Computed values

## TiMnIrZn, (110) film, about 8 Å thick, with Ta for the outermost Ti
HSE06 hybrid DFT results
density of electronic states g(E) within roughly 0.2 eV on either side of the Fermi level: 0.232 states/eV per atom
spin polarization P close to the Fermi level: 62.89 %
maximum site-projected spin moment: 4.157 Bohr magnetons

## MnCoPt2Ni2 intermetallic (P2/m, No. 10), (001) surface, 12.7 Å film
GGA-PBEsol results
density of electronic states g(E) within roughly 0.2 eV on either side of the Fermi level: 1.090 states/eV per atom
spin polarization P close to the Fermi level: -8.26 %
maximum site-projected spin moment: 3.300 Bohr magnetons